compound  space group  theory  result
Cu$_{2}$AgF$_{6}$  P2$_{1}$/c  r²SCAN  electron m* (∥ b) 4.9 m0; m$_{e}$* at 9° from c 19 m0; conduction-band effective mass 9° off the bc-plane normal 38 m0
GdCrRuO6  Cc  r2SCAN+U  m$_{e}$* at 6° from [101] 12 m0; effective electron mass at 21° to the a direction 24 m0; electron m* (∥ b) 41 m0
AmLaI$_{4}$  C2/c  r2SCAN+rVV10  m$_{e}$* at 20° from [101] 0.89 m0; conduction-band effective mass along the [10$\bar{1}$] axis 2.1 m0; electron m* (∥ b) 4.7 m0
Cs3Bi2NpS6  C2/m  r2SCAN+rVV10  effective electron mass at 5° to the a direction 0.51 m0; electron m* (∥ b) 0.59 m0; effective electron mass at 5° to the ab-plane normal 4.4 m0
GaLaBa$_{2}$Se$_{5}$  P$\bar{1}$  r2SCAN+rVV10  electron effective mass m$_{e}$* (3° off the b-axis) 0.42 m0; conduction-band effective mass 11° off the bc-plane normal 0.58 m0; effective electron mass at 9° to the ab-plane normal 1.5 m0
SrAg$_{2}$Rb$_{2}$Cl$_{6}$  C2/m  r2SCAN+rVV10  conduction-band effective mass 10° off the bc-plane normal 0.43 m0; electron m* (∥ b) 0.49 m0; m$_{e}$* at 10° from c 0.58 m0
Li$_{4}$O$_{3}$H$_{3}$Cl  P2$_{1}$/m  r²SCAN  effective electron mass at 4° to the a direction 0.55 m0; effective electron mass at 4° to the ab-plane normal 0.66 m0; electron m* (∥ b) 0.66 m0
DyTlLiCl$_{5}$  C2/c  r2SCAN+rVV10  m$_{e}$* at 5° from [10$\bar{1}$] 0.83 m0; m$_{e}$* at 13° from [101] 2.8 m0; electron m* (∥ b) 5.7 m0
BeMgSi$_{2}$As$_{4}$  I$\bar{4}$  r²SCAN  electron mass m* in the basal (ab) plane 0.32 m0; electron effective mass along c 0.72 m0
Sr$_{4}$As$_{3}$  Pbam  r2SCAN+rVV10  electron effective mass along c 0.27 m0; electron mass parallel to the a-axis 2.5 m0; electron m* (∥ b) 2.7 m0
Ti$_{3}$Pr$_{2}$BaO$_{10}$  Cmcm  r²SCAN  electron mass parallel to the a-axis 0.44 m0; electron effective mass along c 0.50 m0
TlCs$_{2}$Sb  Imm2  r2SCAN+rVV10  electron mass parallel to the a-axis 0.50 m0; electron effective mass along c 1.2 m0; electron m* (∥ b) 2.4 m0